P42/nmc-phase HfO2 whose cation sites are 6.25% La and whose O sites are 1.56% vacant, the vacancies compensating the dopant, in-plane lattice fixed to the polar phase's (111) plane at +1% biaxial strain, most stable orientation of this phase, one Hf30La2O63 special quasirandom structure by DFT (PBEsol) (remark: not checked against measurements; the tetragonal cell is distorted, and is tetragonal only on average) -> smallest of the three pseudocubic lattice parameters 5.114 Å, intermediate pseudocubic lattice parameter 5.135 Å, max(apc, bpc, cpc) 5.168 Å
polar orthorhombic (Pca21) Hf0.5Zr0.5O2 with Ge on 6.25% of the cation sites, clamped to the polar phase's (111) plane at -1% biaxial strain, in its own lowest orientation, one quasi-random Hf15Zr15Ge2O64 cell by r²SCAN+rVV10 (remark: not checked against measurements) -> smallest of the three pseudocubic lattice parameters 4.993 Å, intermediate pseudocubic lattice parameter 5.030 Å, max(apc, bpc, cpc) 5.261 Å
monoclinic (P21/c) Hf0.5Zr0.5O2 with Si on 6.25% of the cation sites, clamped to the polar phase's (001) plane at -1% biaxial strain, in its own lowest orientation, one quasi-random Hf15Zr15Si2O64 cell by r2SCAN meta-GGA (remark: not checked against measurements; the monoclinic phase is strongly distorted) -> smallest of the three pseudocubic lattice parameters 4.984 Å, intermediate pseudocubic lattice parameter 5.267 Å, max(apc, bpc, cpc) 5.393 Å
tetragonal (P42/nmc) Hf0.5Zr0.5O2 with Ga on 6.25% of the cation sites and compensating vacancies on 1.56% of the O sites, clamped to the polar phase's (001) plane at 0% biaxial strain, in its own lowest orientation, one quasi-random Hf15Zr15Ga2O63 cell by DFT (PBEsol) (remark: not checked against measurements; the tetragonal cell is distorted, and is tetragonal only on average) -> smallest of the three pseudocubic lattice parameters 5.023 Å, intermediate pseudocubic lattice parameter 5.058 Å, max(apc, bpc, cpc) 5.235 Å
monoclinic P21/c Hf0.5Zr0.5O2 with 3.12% Ge substitution on the cation sublattice and 3.12% uncompensated vacancies on the O sublattice, fully relaxed Zr16Hf15GeO62 supercell, one special quasi-random structure by DFT (PBEsol) (remark: not checked against measurements) -> smallest of the three pseudocubic lattice parameters 5.115 Å, intermediate pseudocubic lattice parameter 5.179 Å, max(apc, bpc, cpc) 5.301 Å
tetragonal (P42/nmc) Hf0.5Zr0.5O2 with Lu on 6.25% of the cation sites and compensating vacancies on 1.56% of the O sites, clamped to the polar phase's (001) plane at 0% biaxial strain, in its own lowest orientation, one quasi-random Hf15Zr15Lu2O63 cell by r²SCAN+rVV10 (remark: not checked against measurements; the tetragonal cell is distorted, and is tetragonal only on average) -> smallest of the three pseudocubic lattice parameters 5.051 Å, intermediate pseudocubic lattice parameter 5.088 Å, max(apc, bpc, cpc) 5.255 Å
antipolar o-Hf0.5Zr0.5O2 (Pbca) with 3.12% Mg cation substitution compensated by 1.56% vacancies on the O sublattice, in-plane lattice fixed to the polar phase's (111) plane at +3% biaxial strain, most stable orientation of this phase, one Zr16Hf15MgO63 special quasirandom structure by r²SCAN+rVV10 (remark: not checked against measurements) -> smallest of the three pseudocubic lattice parameters 5.093 Å, intermediate pseudocubic lattice parameter 5.129 Å, max(apc, bpc, cpc) 5.310 Å
dual cation-doped m-Hf0.5Zr0.5O2 (P21/c) with Y on 12.5% and Ge on 6.25% of cation sites and charge-compensating vacancies on 3.12% of O sites, fully relaxed Hf13Zr13Y4Ge2O62 supercell, one special quasi-random structure by r2SCAN meta-GGA (remark: not checked against measurements) -> smallest of the three pseudocubic lattice parameters 5.188 Å, intermediate pseudocubic lattice parameter 5.189 Å, max(apc, bpc, cpc) 5.330 Å
baddeleyite-type (P21/c) ZrO2 with 3.12% of O sites left empty and no charge compensation of the vacancies, lattice-matched to the (001) plane of the polar phase at +2% biaxial strain, in its own lowest-energy orientation, Zr32O62 supercell by DFT-LDA (remark: not checked against measurements) -> smallest of the three pseudocubic lattice parameters 5.103 Å, intermediate pseudocubic lattice parameter 5.118 Å, max(apc, bpc, cpc) 5.316 Å
tetragonal (P42/nmc) Hf0.5Zr0.5O2 with Y on 6.25% of the cation sites and Ta on 6.25% of the cation sites, clamped to the polar phase's (001) plane at -2% biaxial strain, in its own lowest orientation, one quasi-random Hf14Zr14Y2Ta2O64 cell by DFT-LDA (remark: not checked against measurements) -> smallest of the three pseudocubic lattice parameters 4.907 Å, intermediate pseudocubic lattice parameter 5.098 Å, max(apc, bpc, cpc) 5.115 Å
monoclinic (P21/c) ZrO2 with Sb on 6.25% of the cation sites and compensating vacancies on 1.56% of the O sites, stress-free, one quasi-random Zr30Sb2O63 cell by DFT (PBEsol) (remark: not checked against measurements) -> smallest of the three pseudocubic lattice parameters 5.138 Å, intermediate pseudocubic lattice parameter 5.233 Å, max(apc, bpc, cpc) 5.308 Å
germanium-doped ZrO2, antipolar orthorhombic phase (Pbca), dopant concentration 6.25% of cation sites, in-plane lattice fixed to the polar phase's (001) plane at 0% biaxial strain, most stable orientation of this phase, one Zr30Ge2O64 special quasirandom structure by r²SCAN+rVV10 (remark: not checked against measurements) -> smallest of the three pseudocubic lattice parameters 5.005 Å, intermediate pseudocubic lattice parameter 5.042 Å, max(apc, bpc, cpc) 5.296 Å